ordered Mg0.5Hg0.5Te (R3m), conduction electrons
functional: HSE06+SOC
absolute Seebeck coefficient S(T = 900 K) at doping level N = 1e+18 cm⁻³: -323 μV/K
absolute Seebeck coefficient S(T = 900 K) at doping level N = 1e+19 cm⁻³: -155 μV/K

LaGaZrO5 (C2/c)
functional: r2SCAN meta-GGA
strongest IR peak position: 529 1/cm
band strength A of the most intense IR absorption: 1399 km/mol
total IR intensity: 8079 km/mol
wavenumber of the highest-lying longitudinal polar phonon: 732 1/cm